DFT results

Compound & Symmetry & System & Theory & Calculated band-gap energy [eV] \\
\hline
trigonal GaAl$_{2}$P$_{3}$ & P3m1 & (11-20) slab, 5.8 Å film & HSE06@PBE & 1.2 \\